| compound | symmetry | case | method | remark | result | observed |
|---|---|---|---|---|---|---|
| monoclinic ScBrI₂ | C2/m, no. 12 | - | rVV10 | doubtful | hole mass (harmonic mean over directions) 0.722 m_e | - |
| LuY2Cu | P4/mmm | - | r²SCAN | - | resistivity at 300 K 95.4 μΩ cm | - |
| trigonal Mg₂SeTe | P3m1, no. 156 | - | DFT-LDA | - | volume 28.6 Å³ per atom | - |
| ZnGaSbTe | R3m | - | r²SCAN | - | density 5.548 g/cm³; mean distance to the nearest neighbour 2.638 Å; lattice constant a 4.327 Å; lattice constant c 21.29 Å; mean distance from the Zn site to its 4 nearest neighbours 2.656 Å | - |
| TaP | P-62m | - | r²SCAN | - | volume 17.9 Å³ per atom | - |
| trigonal AlIn₃N₃P | P3m1, no. 156 | - | DFT-LDA | - | density of states within about 0.2 eV of the Fermi level 0.090 states/eV per atom | - |
| tetragonal Ni₂ZrSr | P4/mmm, no. 123 | - | HSE | - | volume 19.8 Å³ per atom | - |
| rhombohedral ZnBaAsI | R3̄m, no. 166 | - | PET-OMat-S+D3(BJ) (machine-learned potential) | - | energy of formation -1.09 eV per atom | - |
| orthorhombic Zn₂BeTe₃ | Imm2, no. 44 | - | r²SCAN | without LO-TO splitting | top optical phonon 440 cm⁻¹ | - |
| TiSHI | R3m | - | PBE0 | - | computed smallest direct gap 2.745 eV | - |
| trigonal V₄Ti₂CN₅ | P3m1, no. 156 | - | PET-OMat-S (machine-learned potential) | - | shear modulus (Hill average) 210.7 GPa; Young's modulus (Hill average) 515.3 GPa; elastic constant C11 598.1 GPa; elastic constant C12 148.9 GPa; elastic constant C13 132.0 GPa; elastic constant C33 779.7 GPa | - |
| cubic Al₃V | Pm3̄m, no. 221 | at 12 gigapascals | r²SCAN | - | density of states within about 0.2 eV of the Fermi level 0.575 states/eV per atom; mean Fermi velocity 4.476 10⁵ m/s | - |
| NbMoN | P4/nmm | +2% biaxial strain in the (001) plane, other dimensions held | r²SCAN | - | lowest optical phonon at the zone centre (negative if imaginary) 133.0 cm⁻¹ | - |
| trigonal AlInBSb₃ | P3m1, no. 156 | - | r²SCAN | - | lowest optical phonon at the zone centre (negative if imaginary) 37.35 cm⁻¹ | - |
| orthorhombic Al₇GaN₈ | Cmmm, no. 65 | ε_biax = +1% in the (001) plane | r²SCAN | - | lowest optical phonon at the zone centre (negative if imaginary) 180.9 cm⁻¹; mean lattice thermal conductivity at 300 K 28.17 W/(m K); mean lattice thermal conductivity at 300 K with a single isotope of each element 28.30 W/(m K) | - |
| cubic V₂RbCsN₄ | F4̄3m, no. 216 | - | SCAN | - | volume 17.8 Å³ per atom | - |
| Ba3SrO4 | Pm-3m | - | optB88-vdW | - | volume 20.6 Å³ per atom | - |
| tetragonal GaCo₂FeC | P4/mmm, no. 123 | - | PBEsol+DMFT | - | largest lasting moment of a d shell in the paramagnet 0.747 μB; largest instantaneous moment of a d shell 1.880 μB; mass enhancement of the quasiparticles 1.936 | - |
| hexagonal MnSe₂ | P6₃/mmc, no. 194 | with the lattice vectors of VSe₂ | DFT-LDA | - | net moment 0.36 μB per atom | MnSe2 (P-3m1): saturation moment per atom 1.3 μB (monolayer, film, approximate, MBE-grown on GaSe-seeded GaAs) |
| trigonal TiV₃C₂Ge₂ | P3m1, no. 156 | - | r²SCAN | - | energy of formation -0.65 eV per atom | - |
| Ba2CaMgN8 | C2 | - | HSE | doubtful: the cell and its end members may not have kept one structure | energy of mixing from BaCaN4 and BaMgN4 in the C2 structure 26.14 meV/atom | - |
| rhombohedral H₆O₂ICl | R3m, no. 160 | ε_biax = -1% in the (0001) plane | HSE06+D3 | - | computed smallest direct gap 5.629 eV; energy relative to the unstrained cell 0.277 meV/atom; mean in-plane stress, positive in tension -0.290 GPa | - |
| orthorhombic MgCaY₂Cs₂Se₆ | Amm2, no. 38 | - | GGA-PBEsol | - | hole mass (harmonic mean over directions) 1.433 m_e; shear modulus (Hill average) 12.30 GPa; Young's modulus (Hill average) 30.91 GPa; Poisson's ratio (Hill average) 0.257; longitudinal speed of sound in a polycrystal 2.970 km/s | - |
| orthorhombic TbGeBi | Cmcm, no. 63 | - | r²SCAN | - | computed band gap 0.00 eV | - |